DFT results

Crystal, Space group, Case, measured, Theory, Remark, max. atomic spin moment m_s [μB]
Li3CuNi4O8, C2/m, -, -, PBE+U, -, 1.720
chromia, "R-3c, #167", +2% biaxial strain in the (10-10) plane, "unstrained Cr2O3 (R-3c): ordered moment = 2.8 μB (for Cr, 4.2 K)", WC, -, 2.658
W2Co6P3, Pmmn, -, -, DFT (PBE), -, 0.410
Co3GeSnS2, R-3m, spins ferromagnetic, -, DFT-LDA, doubtful: the smearing may have much effect on the result, 0.000
Na4VF7, "P1, #1", -, -, PBE+U, -, 1.900
WVS2Te2, "P3m1, #156", -, -, HSE06 hybrid DFT, -, 1.424
CrSi4NbN6, P-3m1, -, -, HSEsol, -, 4.254
EuSrGd4O8, "Pmc2_1, #26", -, -, PBE+U, -, 6.840
NiPt6Ge, "P4/mmm, #123", -, -, DFT (PBE), doubtful, 0.787
Hf3Mn2Ga3, "P6_3/mcm, #193", -, -, DFT (PBE), -, 2.710
rutile-type vanadium(II) fluoride, -, -0.5% biaxial strain in the (001) plane, -, TPSS, -, 2.680
BaSr2Mn3O9, "P-3m1, #164", -, -, DFT (PBEsol), not the ground state, 2.631